Calculated properties

Q: What does r2SCAN give for Ti2CuZn5 (space group I4/mmm)?
A: The single-crystal elastic constant C11 is 180 GPa, the single-crystal elastic constant C12 is 65.4 GPa, the single-crystal elastic constant C13 is 101 GPa, the single-crystal elastic constant C33 is 150 GPa, the single-crystal elastic constant C44 is 102 GPa and the single-crystal elastic constant C66 is 55.7 GPa.

Task: estimate the r2SCAN result for Sc2Ru3Sn (space group Cmmm) (remark: metallic, and in good metals electrons carry most of the heat).
Answer: electronic thermal conductivity κe at 300 K estimated using the Wiedemann-Franz law 64 W/mK, bulk/shear modulus ratio 2.16, P-wave velocity VP 5.62 km/s, sound velocity vT (shear mode) 3.01 km/s, Debye-averaged speed of sound 3.36 km/s, Debye temperature (ΘD) 395 K and minimal lattice thermal conductivity (k_min) 1.0 W/mK

Q: What does r2SCAN give for Sc3Pd3Ge2Si (space group P-62m)?
A: The bare plasma frequency ωpl is 3.76 eV, the RMS Fermi velocity is 3.91 ×10⁵ m/s, the product of electrical resistivity ρ and carrier mean free path λ is 14.7 ×10⁻¹⁶ Ω m², the smallest principal plasma frequency is 3.05 eV, the ħω_p (max) is 4.88 eV and the figure of merit ρλ along the optimal transport axis is 9.98 ×10⁻¹⁶ Ω m².

Q: What does r2SCAN give for Cr3Co3B8 (space group Pmm2)?
A: The B–B nearest-neighbor distance is 1.72 Å, the Co–B nearest-neighbor distance is 2.01 Å and the Cr–B nearest-neighbor distance is 2.08 Å.

Task: estimate the r2SCAN result for CaScF5 (space group C2/c).
Answer: magnitude of CQ(Sc) 23.2 MHz and position of the highest-frequency peak in the scandium NQR spectrum 4.71 MHz

Q: What does r2SCAN give for KAlGeO4 (space group P63)?
A: The energy separation between the two highest valence bands is 0.00 eV.

Q: What does r2SCAN+U shifted to the HSE06 gap give for KLiVF6 (space group C2)?
A: The direct absorption edge (α = 1 μm⁻¹) is 6.26 eV, the computed absorption edge offset above Eg is 2.85 eV, the direct absorption edge (α = 10 μm⁻¹) is 6.60 eV, the direct-transition absorption coefficient α(589 nm) is 0.00 per μm and the ideal solar cell efficiency for a 0.5 μm thick absorber with direct absorption only is 0.3 %.

Q: What does r2SCAN give for Ra2LuBiO6 (space group Fm-3m)?
A: The Bi–O nearest-neighbor distance is 2.11 Å, the Lu–O nearest-neighbor distance is 2.20 Å and the Ra–O nearest-neighbor distance is 3.05 Å.

Q: What does r2SCAN give for La2Pd4CuSi3 (space group P-4m2)?
A: The interband contribution to ε2 at 0.5 eV is 79, the interband contribution to ε2 at 0.75 eV is 49, the interband contribution to ε2 at 1 eV is 22, the interband contribution to ε2 at 1.25 eV is 19, the interband contribution to ε2 at 1.5 eV is 16 and the interband contribution to ε2 at 2 eV is 10.

Task: estimate the HSE06 result for ZnTeO4 (space group P2/c).
Answer: computed bandgap 2.71 eV

Q: What does r2SCAN+U give for RaPu(PO4)2 (space group C2/c)?
A: The Pu magnetic moment is 3.66 μB.

Q: What does r2SCAN give for Sr2Ir3PdAs4 (space group P-4m2)?
A: The ρλ product along the least favorable axis is 59.6 ×10⁻¹⁶ Ω m².